Simulation summary

* addition MoO2Br2(g) + NH3(g) → MoO(NH2)(OH)Br2(g): ωB97X-D3(BJ) H-N distance (broken bond, in the product) 4.14 Å, H-N Mayer bond order (broken bond, in the product) 0.00, Mo-N distance (new bond in the product) 1.91 Å, Mo-N Mayer bond order (new bond in the product) 1.29, H-O distance (new bond in the product) 0.97 Å, H-O Mayer bond order (new bond in the product) 0.94